the aqueous-phase hydrolysis of the In-O linkage by H3O⁺ in the In(OH)F(H2O)-OIn(OH)2(H2O) cluster representing In2O3 (3 further explicit waters, etchant at 1 mol/L, hydrolysis) was studied in ωB97M-V/SMD//B3LYP-D4 (remark: this method missed its lab check; includes the metal's uptake of water; the metal may hold too few waters; forms with a further bridge, which can be much lower, were left out), where its electronic energy of the transition state relative to the separated reactants (In-O breaks) equals -119.4 kJ/mol and its electronic energy of the product complex relative to the separated reactants equals -137.2 kJ/mol.